crystal, space group, case, functional, calculated band gap [eV]
Ga4AlP4Sb, Imm2, (001)-plane biaxial strain: -2%, B1WC, 1.22
Ru8Ga, I4/mmm, -, DFT (r2SCAN), 0.00